Calculated properties

1. RuAl [Pm-3m], interstitial C: RPBE (remark: not checked against measurements) ΔE$_f$ relative to the most stable C site (Ru-rich limit set by E$_f$ = 0 for a native defect) 0.00 eV, ΔE$_f$ relative to the most stable C site (Al-rich limit set by E$_f$ = 0 for a native defect) 0.00 eV, relative formation energy of C (most stable site = 0) at chemical potentials midway between the two limits 0.00 eV